rSCAN predicts that LaK2RbCl6 (R3, no. 146) (remark: doubtful: it includes the strain energy of another functional's geometry) has a formation energy of -2.43 eV/atom.
HSE06+BSE gives TlScF6 (R-3) a binding energy of the lowest direct exciton of 2.071 eV, an energy of the lowest bright exciton of 4.479 eV and a refractive index at 589 nm with excitons of 1.621.
HSE06 predicts that Al2BaSi2 (P-3m1, no. 164) (remark: doubtful: it includes the strain energy of another functional's geometry) has a formation energy of -0.32 eV/atom.
PET-OMat-S (machine-learned potential) gives FeVP (P6_3/mmc, no. 194) a shear modulus (Hill average) of 30.81 GPa, a Young's modulus (Hill average) of 88.35 GPa, an elastic constant C11 of 321.7 GPa, an elastic constant C12 of 233.8 GPa, an elastic constant C13 of 166.0 GPa and an elastic constant C33 of 266.6 GPa.
HSE06 gives Li2InGaSe4 (I-4) a calculated band gap of 2.85 eV.
MGGAC gives PtSnS2Se2 (C2/m, no. 12) (+0.8% uniaxial strain along [001]) a calculated band gap of 0.96 eV.
r2SCAN predicts that In2Mg2O5 (R3m, no. 160) (-1.5% uniaxial strain along [0001]) has a mean transverse strain of 0.353 %.
PBEsol predicts that Pt3Zr3Ge2C (I-4m2, no. 119) has a lowest optical phonon at the zone centre (negative if imaginary) of 54.30 cm⁻¹.
r2SCAN gives CuPtSr2 (R3m, no. 160) (remark: without LO-TO splitting) a highest zone-center phonon frequency of 191 cm-1.
BLYP gives RuIrSr4 (P4/mmm, no. 123) a density of states within about 0.4 eV of the Fermi level of 0.873 states/eV per atom and a highest zone-centre vibration of the computed cell of 161.3 cm⁻¹.
r2SCAN gives NiK4P2S8 (P-1, no. 2) (remark: without LO-TO splitting) a highest zone-center phonon frequency of 593 cm-1.
PBEsol predicts that Li2PbGeSe4 (I-42m) has an elastic constant C33 of 46.76 GPa, an elastic constant C44 of 18.35 GPa, a Poisson's ratio (Hill average) of 0.308, a longitudinal speed of sound in a polycrystal of 3.398 km/s, a transverse speed of sound in a polycrystal of 1.789 km/s and an elastic Debye temperature of 209.0 K.
r2SCAN+rVV10 predicts that Al2PSb (R3m, no. 160) (-1.5% biaxial strain in the (10-10) plane) has a volume of 24.1 Å³/atom.
QSGW gives ZnO (F-43m, no. 216) (-1.2% uniaxial strain along [001]) a calculated smallest direct gap of 3.817 eV. In experiments on unstrained ZnO (zinc blende, F-43m), the band gap is 3.27 eV.
PBEsol gives NiCaF6 (R-3, no. 148) (+4.5% uniaxial strain along [1-100]) a calculated band gap of 1.55 eV.
HSE06 predicts that ScTiPt2 (P4/mmm) (remark: doubtful: it includes the strain energy of another functional's geometry) has a formation energy of -1.15 eV/atom.